DFT results

According to r2SCAN meta-GGA, tetragonal TiRuO4 (P-42_1m, no. 113) (-1% biaxial strain parallel to (100)) has a lattice constant c of 5.854 Å, a density of 5.662 g/cm³, a mean distance to the nearest neighbour of 1.931 Å, a shortest distance from Ru to its first shell of neighbours of 1.930 Å, a longest distance from Ru to its first shell of neighbours of 2.010 Å and a strain normal to the (100) plane of 1.360 %.